Computed values

## HfTi2SiC4 in P3m1, +1.6% biaxial strain in the (0001) plane, other dimensions held
r²SCAN results
remark: doubtful
⟨ε_∞⟩: 13.86
mean long-wavelength refractive index: 3.723

## Sr6ZrO8 in Fm-3m
LDA results
calculated bandgap: 3.7 eV

## LuGeTe3 in P-31m
r2SCAN+D3(BJ) results
conduction-band effective mass: 0.43 m_0

## CsCuCdTe2 in Cmme
r²SCAN results
hole effective mass (harmonic mean over directions): 0.813 m_0

## RuCu2Al3 in P4/mmm
PET-OMat-S (machine-learned potential) results
E_f: -0.4 eV per atom

## Cs2SeF2Br4 in I4/mmm
r2SCAN+D3(BJ)-ATM results
hole effective mass (harmonic mean over directions): 1.327 m_0
Γ-point frequency of the computational cell's topmost phonon branch: 448.0 cm⁻¹

## Cs2KInCl6 in R-3
PBEsol results
remark: doubtful
hole effective mass (harmonic mean over directions): 2.969 m_0

## InScB2P4 in I-42m
rVV10 results
remark: doubtful: the gap is so narrow that the bands may be crossed or inverted
calculated E_g (direct): 0.090 eV

## Cs3Au2Br in Immm, at 3 GPa
r²SCAN results
remark: without LO-TO splitting
highest phonon wavenumber at q = 0 (without LO–TO splitting): 119 cm⁻¹

## ordered Cd0.5Zn0.5Te in Pmm2
HISS results
calculated bandgap: 2.1 eV

## Sc2S in P4/nmm, -0.75% biaxial strain in the (100) plane
HSE06 results
remark: without LO-TO splitting
highest phonon wavenumber at q = 0 (without LO–TO splitting): 355 cm⁻¹

## CsScSe2 in C2/c
optB88-vdW results
remark: doubtful: it includes the strain energy of another functional's geometry
E_f: -1.6 eV per atom

## Ti5MoCo4 in P4/mmm, -0.75% biaxial strain in the (110) plane
PBEsol results
remark: without LO-TO splitting
highest phonon wavenumber at q = 0 (without LO–TO splitting): 345 cm⁻¹

## HfNb2AlC4 in Pmmm
r²SCAN results
E_f: -0.6 eV per atom

## CaPtN in P4_2/mmc
r²SCAN results
cell volume per atom: 17 Å³ per atom

## Be6S5O in P31m, +0.8% biaxial strain in the (0001) plane
mBEEF results
total energy per atom referenced to zero strain: 1.272 meV/atom
average in-plane stress (σ_xx + σ_yy)/2 (tensile > 0): 2.117 GPa